* an Al vacancy near the interface of Si3N4 on the polar faces of Al0.25Ga0.75N, 5.8 Å into the Al0.25Ga0.75N from interface 1, the metal face, (0001), of Al0.25Ga0.75N against Si3N4, at a site bonded to 4 N: TASK (remark: one site in one model; a metastable level in HSE06; the defect moves or rebonds away from this site; the same calculation in HSE06 missed its lab check) energy of the +3/+2 transition level relative to the valence-band edge of Al₀.₂₅Ga₀.₇₅N 0.88 eV, energy of the +2/+1 transition level relative to the valence-band edge of Al₀.₂₅Ga₀.₇₅N 0.27 eV